Simulation summary

- VAlO₄ (space group Cmcm): G0W0@r2SCAN calculated minimum direct gap minus fundamental gap from G0W0, excluding exciton binding 0.00 eV
- MoLiNaO₄ (space group P4₁22): G0W0@r2SCAN calculated minimum direct gap minus fundamental gap from G0W0, excluding exciton binding 0.00 eV
- Zn2CO4 (space group Pnma): G0W0@r2SCAN calculated minimum direct gap minus fundamental gap from G0W0, excluding exciton binding 0.04 eV
- matlockite-type YOCl: G0W0@r2SCAN calculated minimum direct gap minus fundamental gap from G0W0, excluding exciton binding 0.03 eV
- Bi₂CsF₇ (space group Pmmn): G0W0@r2SCAN calculated minimum direct gap minus fundamental gap from G0W0, excluding exciton binding 0.00 eV
- liberite (BeLi₂SiO₄): G0W0@r2SCAN calculated minimum direct gap minus fundamental gap from G0W0, excluding exciton binding 0.29 eV